1. quartz (silicon dioxide) in P3_221, no. 154, hydrogen–boron defect pair (H_i–B_Si), charge 0, C1 symmetry, local vibrational mode: the 6th highest of 7, in a phonon gap: DFT (r2SCAN) (remark: its lab check passed, but had no case like this) Δω_harm (¹¹B→¹⁰B at defect B) 3.3 cm-1
2. ferroelectric orthorhombic hafnium dioxide, silicon–silicon defect pair (Si_Hf–Si_Hf), charge 0, C1 symmetry, local vibrational mode: the 2nd highest of 2 found about its light atoms, mostly of atoms other than the defect's Si and Si: DFT (r2SCAN) (remark: its lab check passed, but had no case like this; less sure, as it changed much in a smaller cell; may lie within the host's longitudinal optical band) Δω_harm (²⁸Si → ³⁰Si, both defect Si atoms) -0.6 cm-1